Calculated properties

## amorphous InGaZnO4, Ga atom (bonded to 4 O; 2.59 Å from the defect) at interstitial H (charge +1; as a hydroxyl; nearest metals Ga at 2.3 Å, In at 2.6 Å, Ga at 2.6 Å, Zn at 2.7 Å and Ga at 2.9 Å)
HSE06 on r²SCAN geometries results
remark: such values missed their lab check; a learned potential made the glass
⁷¹Ga NMR quadrupolar coupling parameter C_Q: 21.0 MHz